Calculated properties

- TlBiTeSe (R3m, rhombohedral): HSE06+D3 ΔE vs. competing phases 4 meV atom⁻¹
- MgIn₂SiP₄ (I-42m, tetragonal): r²SCAN+rVV10 ΔE vs. competing phases 6 meV atom⁻¹
- AgBe₃AlO₅ (R3m, rhombohedral): r2SCAN ΔE vs. competing phases 28 meV atom⁻¹, cohesion energy 5.84 eV atom⁻¹
- Sc₁₅Ru₂₀In₄Ga (I4/m, tetragonal): r2SCAN ΔE vs. competing phases 27 meV atom⁻¹, cohesion energy 5.44 eV atom⁻¹, Fermi-level density of states 0.90 per eV per atom
- Tl2HgS4 (I-42m): r²SCAN+rVV10 ΔE vs. competing phases 73 meV atom⁻¹
- Ti₂NbVW₂Zn (I4mm, tetragonal): r2SCAN ΔE vs. competing phases 47 meV atom⁻¹
- GaGeSe (R-3m, rhombohedral): r²SCAN+D4 ΔE vs. competing phases 8 meV atom⁻¹
- Ag2Cr3Hf4Si3O24 (P1): r2SCAN ΔE vs. competing phases 63 meV atom⁻¹
- RbNaMgBr₂Cl₂ (Pmc2₁, orthorhombic): r2SCAN ΔE vs. competing phases 42 meV atom⁻¹
- Mg₃Zn₃Mn₂Mo₇ON₁₄ (P3m1, trigonal): r2SCAN ΔE vs. competing phases 11 meV atom⁻¹, cohesion energy 5.00 eV atom⁻¹
- Cu2SCl (Pmn21): r2SCAN ΔE vs. competing phases 10 meV atom⁻¹, Fermi-level density of states 0.66 per eV per atom
- YTcRu (Cmcm, orthorhombic): r2SCAN ΔE vs. competing phases -26 meV atom⁻¹, cohesion energy 5.85 eV atom⁻¹, Fermi-level density of states 0.65 per eV per atom
- Si₄B₃₀As₄P (P-1, triclinic): r²SCAN+rVV10 ΔE vs. competing phases 24 meV atom⁻¹, cohesion energy 5.93 eV atom⁻¹
- Cu₂TiTa₃O₁₁ (Cc, monoclinic): r²SCAN+U ΔE vs. competing phases 84 meV atom⁻¹
- HgGa₂Se₂ (P-6m2, hexagonal): r²SCAN+rVV10 (remark: with spin-orbit coupling) ΔE vs. competing phases 57 meV atom⁻¹
- Y6BeI12 (R-3): r2SCAN ΔE vs. competing phases 22 meV atom⁻¹